Computed values

Within HSE06, a nearest-neighbor N_O–H_i pair in monoclinic Ga2O3 (at the O site with 3 Ga neighbors (average distance 1.91 Å), spin moment 1 μB in the +3 charge state and 0 μB in the +2 charge state, with the +2 charge state in a metastable structure) (remark: the pair isn't bound at some charges) is found to have an ε(+3/+2) − Ev of 1.88 eV and an Ec − ε(+3/+2) of 2.33 eV.